* CuFeSb, (11-20) surface slab, ~8 Å thick, outermost Cu replaced by Au: PBEsol ⟨d_NN⟩ 2.502 Å, z_max − z_min of the atomic positions 7.108 Å, nearest-neighbor distance between a substituted site and the rest of the film 2.559 Å
* Hf3S5Te (space group P31m), sheet, 4 layers: HSE06+D3 ⟨d_NN⟩ 2.564 Å, z_max − z_min of the atomic positions 22.14 Å, mean layer spacing 6.280 Å
* VMo (311) (space group No. 227), t_film = 11.0 Å: r2SCAN ⟨d_NN⟩ 2.541 Å, film thickness measured between the outermost atomic centers 10.19 Å, minimum atomic pair distance r_min 2.448 Å
* Sn4S5 (001) (space group No. 87), t_film = 11.1 Å: PBEsol ⟨d_NN⟩ 2.633 Å, film thickness measured between the outermost atomic centers 8.826 Å, minimum atomic pair distance r_min 2.616 Å
* Ga2AlSb3 (100) (space group No. 36), t_film = 19.4 Å: HSE06 ⟨d_NN⟩ 2.645 Å, film thickness measured between the outermost atomic centers 17.80 Å, minimum atomic pair distance r_min 2.610 Å
* TiVAl2 (100) (space group No. 139), t_film = 9.6 Å: r2SCAN ⟨d_NN⟩ 2.699 Å, film thickness measured between the outermost atomic centers 7.791 Å, minimum atomic pair distance r_min 2.661 Å
* ScBi4SbTe9 (space group No. 8), ultrathin sheet, 1 monolayer: r2SCAN+D3(BJ) ⟨d_NN⟩ 2.999 Å, z_max − z_min of the atomic positions 7.612 Å, lattice constant a 4.305 Å, unit-cell edge length b 22.49 Å
* ordered GaTe0.25S0.75 (space group No. 8), ultrathin sheet, 1 monolayer: HSE06+D3 ⟨d_NN⟩ 2.381 Å, z_max − z_min of the atomic positions 4.885 Å, lattice constant a 3.736 Å, unit-cell edge length b 6.425 Å
* TiV2Cr (110) (space group No. 123), t_film = 6.2 Å: r2SCAN ⟨d_NN⟩ 2.471 Å, film thickness measured between the outermost atomic centers 4.146 Å, minimum atomic pair distance r_min 2.368 Å
* VSn2 (0001) (space group No. 181), t_film = 7.3 Å: PBEsol ⟨d_NN⟩ 2.817 Å, film thickness measured between the outermost atomic centers 5.165 Å, minimum atomic pair distance r_min 2.721 Å
* NbTeSeI2 (space group No. 12), ultrathin sheet, 1 monolayer: HSE06+D3 ⟨d_NN⟩ 2.694 Å, z_max − z_min of the atomic positions 4.779 Å, lattice constant a 7.149 Å, unit-cell edge length b 12.25 Å
* scheelite LLF (001), t_film = 10.5 Å: HSE06 ⟨d_NN⟩ 1.957 Å, film thickness measured between the outermost atomic centers 9.778 Å, minimum atomic pair distance r_min 1.885 Å
* YScN2 (110) (space group No. 141), t_film = 16.6 Å: HSE06 ⟨d_NN⟩ 2.218 Å, film thickness measured between the outermost atomic centers 14.97 Å, minimum atomic pair distance r_min 2.094 Å
* CaCuO2 (001) (space group No. 63), t_film = 5.7 Å: r2SCAN ⟨d_NN⟩ 1.980 Å, film thickness measured between the outermost atomic centers 3.919 Å, minimum atomic pair distance r_min 1.824 Å
* ScAsS (100) (space group No. 129), t_film = 9.1 Å: r2SCAN ⟨d_NN⟩ 2.560 Å, film thickness measured between the outermost atomic centers 7.733 Å, minimum atomic pair distance r_min 2.451 Å
* Co3Si (001) (space group No. 63), t_film = 7.3 Å: r2SCAN ⟨d_NN⟩ 2.365 Å, film thickness measured between the outermost atomic centers 5.703 Å, minimum atomic pair distance r_min 2.340 Å
* SrTcO3, (110) surface slab, about 10 Å thick, orientation given in the ordered crystal's axes, with sulfur in place of the outermost oxygen: PBEsol ⟨d_NN⟩ 2.014 Å, z_max − z_min of the atomic positions 10.04 Å, nearest-neighbor distance between a substituted site and the rest of the film 2.198 Å
* ordered InGaSe2.5Te0.5 (space group No. 8), ultrathin sheet, 1 monolayer: r2SCAN+D3(BJ) ⟨d_NN⟩ 2.487 Å, z_max − z_min of the atomic positions 6.777 Å, lattice constant a 3.992 Å, unit-cell edge length b 6.843 Å
* CeAgSi2 (001) (space group No. 63), t_film = 8.3 Å: PBEsol ⟨d_NN⟩ 2.553 Å, film thickness measured between the outermost atomic centers 6.262 Å, minimum atomic pair distance r_min 2.329 Å
* HfSn2SiO8 (space group Immm), (010) surface, 9.8 Å film: HSE06 ⟨d_NN⟩ 1.901 Å, film thickness measured between the outermost atomic centers 8.824 Å, minimum atomic pair distance r_min 1.689 Å
* Li3NdBi2 (10-10) (space group No. 164), t_film = 4.0 Å: PBEsol ⟨d_NN⟩ 2.854 Å, film thickness measured between the outermost atomic centers 3.215 Å, minimum atomic pair distance r_min 2.741 Å
* MnAu4Ag (101) (space group No. 123), t_film = 9.4 Å: r2SCAN (remark: not the ground state) ⟨d_NN⟩ 2.769 Å, film thickness measured between the outermost atomic centers 8.325 Å, minimum atomic pair distance r_min 2.647 Å
* MgNbOsGa (110) (space group No. 216), t_film = 19.9 Å: r2SCAN ⟨d_NN⟩ 2.663 Å, film thickness measured between the outermost atomic centers 19.34 Å, minimum atomic pair distance r_min 2.538 Å
* potassium tribromide (KBr3) (space group No. 2), (001)-oriented surface, t_film = 14.0 Å: PBEsol ⟨d_NN⟩ 2.729 Å, film thickness measured between the outermost atomic centers 12.73 Å, minimum atomic pair distance r_min 2.522 Å
* Mg2Zn3Al2 (100) (space group No. 12), t_film = 9.1 Å: r2SCAN ⟨d_NN⟩ 2.602 Å, film thickness measured between the outermost atomic centers 7.235 Å, minimum atomic pair distance r_min 2.465 Å
* Zr2Ti3C5 (space group Immm), (010) surface, 8.9 Å film: r2SCAN ⟨d_NN⟩ 2.183 Å, film thickness measured between the outermost atomic centers 6.836 Å, minimum atomic pair distance r_min 2.069 Å
* ScPd, (110) surface slab, ~9 Å thick, outermost Sc replaced by Hf: PBEsol ⟨d_NN⟩ 2.653 Å, z_max − z_min of the atomic positions 8.050 Å, nearest-neighbor distance between a substituted site and the rest of the film 2.600 Å
* Sr2NiCu3Si2 (11-20) (space group No. 156), t_film = 10.2 Å: r2SCAN ⟨d_NN⟩ 2.505 Å, film thickness measured between the outermost atomic centers 9.169 Å, minimum atomic pair distance r_min 2.248 Å
* Y2PdSe (11-20) (space group No. 166), t_film = 5.9 Å: r2SCAN ⟨d_NN⟩ 2.774 Å, film thickness measured between the outermost atomic centers 4.149 Å, minimum atomic pair distance r_min 2.689 Å
* AgZn4 (space group C2/m), (001) surface, 11.0 Å film: r2SCAN ⟨d_NN⟩ 2.583 Å, film thickness measured between the outermost atomic centers 9.656 Å, minimum atomic pair distance r_min 2.465 Å
* Hf2TiN3 (100) (space group No. 11), t_film = 5.4 Å: r2SCAN ⟨d_NN⟩ 2.010 Å, film thickness measured between the outermost atomic centers 4.107 Å, minimum atomic pair distance r_min 1.909 Å
* TaRu6Ga5 (010) (space group No. 65), t_film = 19.2 Å: r2SCAN ⟨d_NN⟩ 2.589 Å, film thickness measured between the outermost atomic centers 17.14 Å, minimum atomic pair distance r_min 2.559 Å